Calculations on W3Pb (Pm-3n) (+1% biaxial strain in the (111) plane) with DFT-r2SCAN yield a volume of 17.5 Å^3/atom. Calculations on tetragonal Ag6HgGa (P4/mmm) with DFT-HSE06 yield a volume of 18.0 Å^3/atom.